DFT results

Q: What does DFT-HSE06 give for the Sc-Pd-Au-Ga compound Sc4Pd2AuGa [R-3m]?
A: The electronic DOS in a window of about ±0.2 eV centered on the Fermi energy is 0.493 states/eV per atom.

Q: What does PET-MAD-S 1.6 (machine-learned potential) give for a (001)-oriented surface of Mg-Zr-Rh compound MgZrRh [Pnma] (film thickness 4.1 Å)?
A: The surface energy per unit area is 1.94 J m⁻².